water-mediated B–F bond cleavage in aqueous [B(OH)F₂–F]⁻, 3 further explicit waters, in pure water, dissociative path | ωB97M-V/SMD//B3LYP-D4 (remark: this method missed its lab check; rough, as its top isn't a saddle) | ΔG‡(25 °C, largest rise from reactants or any earlier minimum) 91.2 kJ mol⁻¹ | log10 of the Eyring rate constant per bond (s⁻¹) in pure water at 25 °C -3.2
aqueous cleavage of the Si-Si bond of Si(AsH2)(SiH3)(OH)-SiH3 (a cluster model of silicon with arsenic) by water, direct pathway with no adduct intermediate, in pure water, 3 extra water molecules treated explicitly | PBE0-D3(BJ)/SMD//B3LYP-D4 (remark: this method missed its lab check) | ΔG‡(25 °C, largest rise from reactants or any earlier minimum) 107.6 kJ mol⁻¹ | log10 of the Eyring rate constant per bond (s⁻¹) in pure water at 25 °C -6.1